| Compound | Symmetry | System | Theory | Result | experiment |
|---|---|---|---|---|---|
| Rb3Bi2Cl9 | P321 | - | r²SCAN | density 3.45 g/cm³; energy above competing phases 19 meV/atom; cohesive energy 2.99 eV/atom | - |
| CaAlO(BO3) | Ccc2 | - | r²SCAN | density 2.61 g/cm³; energy above competing phases 10 meV/atom; cohesive energy 6.46 eV/atom | - |
| Sc2H2S | P-3m1 | - | r²SCAN | density 3.31 g/cm³; energy above competing phases -28 meV/atom; cohesive energy 4.46 eV/atom; states at Fermi level 0.17 per eV per atom | - |
| SrAlTcO6 | F-43m | - | r²SCAN | density 4.82 g/cm³; cohesive energy 5.49 eV/atom | - |
| SbTeBr | Pnma | - | r2SCAN+D4 | density 5.48 g/cm³; energy above competing phases 11 meV/atom | - |
| NaInF4 | Cmc21 | - | GGA-PBE | density 3.58 g/cm³; energy above competing phases 16 meV/atom; cohesive energy 3.92 eV/atom | - |
| Sr4Bi2O | I4mm | - | r2SCAN+rVV10 | density 5.96 g/cm³; energy above competing phases -73 meV/atom; cohesive energy 3.98 eV/atom | - |
| ZrBr4 | Cmmm | - | r2SCAN+rVV10 | density 4.34 g/cm³; energy above competing phases 61 meV/atom; cohesive energy 3.90 eV/atom | ZrBr4 (Pa-3): density = 3.98 g/cm³, cohesive energy = 3.75 eV per atom (heats of formation) |
| CaTeF6 | P1 | - | r2SCAN+rVV10 | density 4.11 g/cm³; energy above competing phases 33 meV/atom; cohesive energy 4.25 eV/atom | - |
| La2Ir3Pt | R-3m | - | r²SCAN | density 15.12 g/cm³; cohesive energy 6.69 eV/atom; states at Fermi level 0.627 per eV per atom | - |
| Ru3Be | Cmcm | - | r²SCAN | density 10.79 g/cm³; cohesive energy 5.73 eV/atom; states at Fermi level 0.673 per eV per atom | - |
| ThIrP | I41md | - | r²SCAN | density 12.57 g/cm³; cohesive energy 6.89 eV/atom; states at Fermi level 0.526 per eV per atom | - |
| AsSCl | P21/c | - | rev-vdW-DF2 | density 3.29 g/cm³; energy above competing phases -5 meV/atom | - |
| Cd7Te6I2 | P-4m2 | - | r2SCAN+rVV10 | density 5.56 g/cm³; energy above competing phases 9 meV/atom; cohesive energy 2.36 eV/atom | - |
| CaPd2In | Fm-3m | - | r²SCAN | density 8.03 g/cm³; energy above competing phases 40 meV/atom; cohesive energy 3.86 eV/atom; states at Fermi level 0.46 per eV per atom | - |
| SrMgH4 | Cmc21 | - | r²SCAN | density 2.60 g/cm³; energy above competing phases -6 meV/atom; cohesive energy 2.63 eV/atom | - |
| Cs3Sn2F7 | Fmm2 | - | r²SCAN | density 4.40 g/cm³; cohesive energy 3.92 eV/atom | - |
| CaMg3Ni2H8 | C2/c | - | r2SCAN+rVV10 | density 2.80 g/cm³; energy above competing phases 37 meV/atom; cohesive energy 2.94 eV/atom | - |
| TlAlMo2O8 | P-3m1 | - | r2SCAN+rVV10 | density 4.76 g/cm³; cohesive energy 5.66 eV/atom | - |
| Ba2FeTaO6 | Fm-3m | - | r²SCAN | density 7.55 g/cm³; energy above competing phases -32 meV/atom; cohesive energy 6.30 eV/atom | - |
| Yb2Pd2In | P4/mbm | - | r²SCAN | density 10.27 g/cm³; energy above competing phases 1 meV/atom; cohesive energy 3.76 eV/atom; states at Fermi level 0.82 per eV per atom | - |
| BaZrGe3O9 | P-6c2 | - | r²SCAN | density 4.47 g/cm³; energy above competing phases 12 meV/atom; cohesive energy 5.69 eV/atom | - |
| LiPaN2 | R-3m | - | optB86b-vdW | density 8.82 g/cm³; energy above competing phases 35 meV/atom | - |
| GaAlBiSb | R3m | - | r2SCAN+rVV10 | density 5.88 g/cm³; energy above competing phases 34 meV/atom; cohesive energy 3.11 eV/atom | - |
| Li2PtN | P-3m1 | - | r²SCAN | density 7.44 g/cm³; cohesive energy 3.83 eV/atom; states at Fermi level 0.217 per eV per atom | - |
| LiLa2Cu2 | P4/mbm | - | GGA-PBEsol | density 5.87 g/cm³; states at Fermi level 0.90 per eV per atom | - |
| TiS2 | P-3m1 | - | r²SCAN | density 3.07 g/cm³; energy above competing phases -33 meV/atom; cohesive energy 5.03 eV/atom | density = 3.22 g/cm³ (293 K), cohesive energy = 4.94 eV per atom (heats of formation) |
| LaReN2 | P4/mmm | - | r2SCAN+rVV10 | density 10.44 g/cm³; energy above competing phases -35 meV/atom; cohesive energy 6.58 eV/atom; states at Fermi level 0.32 per eV per atom | - |
| Sr2GeP4 | I-42d | - | r²SCAN | density 3.55 g/cm³; energy above competing phases 47 meV/atom; cohesive energy 3.80 eV/atom | - |
| RbSnF3 | R3m | - | r²SCAN | density 4.04 g/cm³; cohesive energy 3.95 eV/atom | - |
| DyIr2Ga3 | P6/mmm | - | GGA-PBEsol | density 12.46 g/cm³; states at Fermi level 0.55 per eV per atom | - |
| Cu2Zr2Te5 | C2/m | spin polarization neglected | r²SCAN | density 6.16 g/cm³; cohesive energy 4.09 eV/atom; states at Fermi level 0.101 per eV per atom | - |